First-principles data

When the point defect N_O in ZnAlON (Pmc21) (chemical potentials set by the host's decomposition products) is calculated with r2SCAN with HSE06 band edges, the formation energy with Fermi level at valence band top (charge 0) is 1.54 eV and the formation energy with Fermi level at valence band top (charge -1) is 2.73 eV. When Cd3O2S (Cc) is calculated with DFT-r2SCAN, the rms displacement at 298 K (S, a) is 0.129 Å, the rms displacement at 298 K (S, b) is 0.123 Å and the rms displacement at 298 K (S, c) is 0.135 Å. When Rb2MoO2S2 (C2/c) (absolute temperature 300 K) is calculated with r2SCAN+rVV10, the frequency below which heat is carried in 100 nm grains (90%) is 192 cm-1. When rhombohedral GeSb2Te4(0001) on a hexagonal CaAgAs(10-10) substrate is calculated with r2SCAN+rVV10, the work of separation is 0.75 J/m² and the shortest distance across is 3.11 Å.